Compound & Case & Method & Remark & Quadrupolar coupling constant CQ of ¹¹⁵In [MHz] & Voronoi spin population of the atom [electrons] \\
\hline
bixbyite indium oxide & Mg_In defect, charge 0, spin 1/2, on the In site with 6 O at a mean 2.19 Å, about C2 symmetry, nucleus: In with 5 O at 2.12 to 2.21 Å, 2.51 Å from the atom with the most spin, mean of 2 alike & DD-PBE0 on HSE06 geometries & a lower, rearranged state exists & -116 & -0.001 \\